DFT results

Task: estimate the harmonic transition-state theory on RPBE//rev-vdW-DF2 result for CCHCH2CCCH2CH2CO(a) → CCHCHCCCH2CH2CO(a) + H(a) on the Ru(0001) facet.
Answer: log10 of the rate constant of the forward reaction in s⁻¹ at 200 °C 7.6, log10 of the rate constant of the forward reaction in s⁻¹ at 300 °C 8.6, log10 of the rate constant of the forward reaction in s⁻¹ at 400 °C 9.3 and log₁₀(k_−1/s⁻¹), reverse step, per site with θ = 1 for each reacting adsorbate, T = 300 °C 6.1